Relaxed structures from a DFT study of the aqueous cleavage of the In-O bond of In(OH)2(H2O)-OIn(OH)2(H2O) (a cluster model of In2O3) by HO2⁻ (keeping its O-O bond); 3 further explicit waters

They can include metastable forms and fragments. Learned potentials proposed many of the starting structures.

An intermediate (15 H, 2 In and 12 O atoms, charge -1, singlet), relaxed in B3LYP-D4 in a continuum of water:
29
pbc="F F F"
O -0.445 -1.854 -1.839
In -1.196 0.111 -1.892
O 1.034 -1.42 0.278
O 0.579 0.978 -2.709
O -0.785 1.1 -0.035
In -0.152 -0.05 1.717
O 1.234 -0.856 3.128
O -1.808 -1.377 1.564
O -0.907 1.381 3.071
O 1.886 1.385 1.375
O 2.929 0.847 2.223
O -2.66 0.817 -3.178
O -2.949 -0.782 -0.659
O 2.503 0.516 -1.034
H -1.166 -2.482 -1.678
H 1.738 -0.883 -0.153
H 3.372 0.628 -1.445
H 0.754 0.621 -3.593
H 0.961 -0.594 4.02
H -2.544 -1.046 0.251
H -1.634 1.861 2.647
H 0.45 -1.696 -0.502
H 2.396 0.112 2.696
H -0.202 1.861 -0.18
H -2.241 1.39 -3.837
H -1.505 -2.297 1.526
H -3.635 -0.124 -0.467
H 2.196 1.14 0.451
H 1.796 0.711 -1.746

The products' complex (15 H, 2 In and 12 O atoms, charge -1, singlet), relaxed in B3LYP-D4 in a continuum of water:
29
pbc="F F F"
O 3.874 -1.529 -0.489
In 1.982 -1.12 -1.349
O 2.444 -2.149 -3.097
O -0.119 -0.743 -2.297
O 0.8 -1.926 0.232
In -1.447 1.253 1.036
O -0.079 2.231 -0.476
O -1.005 2.511 2.651
O -3.16 2.287 0.378
O -1.795 -0.382 -0.383
O -1.807 -1.7 0.238
O -2.502 -0.345 2.397
O 0.441 0.154 1.743
O 2.005 0.99 -1.231
H -0.107 0.036 -2.874
H 1.669 -2.148 -3.678
H 3.894 -1.173 0.411
H -0.8 -0.541 -1.563
H -0.551 2.461 -1.291
H -1.633 3.248 2.65
H 0.627 -0.679 1.194
H -3.612 1.753 -0.292
H -0.824 -1.925 0.261
H -2.323 -1.122 1.805
H -2.016 -0.517 3.219
H 1.261 -2.645 0.687
H 1.225 0.716 1.639
H 0.768 1.71 -0.771
H 2.79 1.292 -0.751

The reactants' complex (15 H, 2 In and 12 O atoms, charge -1, singlet), relaxed in B3LYP-D4 in a continuum of water:
29
pbc="F F F"
O 2.602 2.715 1.625
In 0.943 1.538 1.211
O -0.437 2.999 0.477
O -0.506 0.811 2.554
O 0.899 0.373 -0.591
In -0.302 -1.487 -0.646
O 0.927 -2.161 0.97
O -1.258 -0.593 -2.334
O -1.328 -3.313 -0.932
O -2.222 1.755 -1.929
O -2.494 1.809 -0.509
O 1.464 -2.245 -2.058
O 2.218 -0.228 1.984
O -1.845 -0.54 0.753
H 2.385 3.638 1.425
H -0.012 3.563 -0.186
H 1.142 -2.479 -2.944
H -1.85 0.809 -2.066
H 0.387 -2.61 1.637
H -1.956 -1.181 -2.658
H -1.363 -0.1 1.529
H -0.963 -3.977 -0.329
H -1.673 2.305 -0.137
H 2.103 -1.528 -2.207
H -0.088 0.245 3.219
H 3.11 -0.232 1.605
H 1.732 -1.061 1.6
H 0.594 0.939 -1.317
H -2.21 0.236 0.256
